DFT results

formula  system  theory  remark  ΔBE(Zn 2p3/2) vs. the substrate peak [eV]
fluorinated ZnO(10$\bar{1}$0) (wurtzite) with F at 11.9 per nm²  surface Zn atom (bonded to 2 O and F, and to 2 F of the adsorbate; 2.5 Å below the adsorbate-free surface's top heavy atom) beside reacted NF3 (split into NO (with O from the slab, with no bond to the surface) and 3 × F (on Zn)), coverage 0.75 per nm²  PBEsol ΔSCF on r2SCAN+rVV10 geometries  its lab check passed, but had no case like this; the surface is metastable, as it has a lower form; other products may be lower  0.63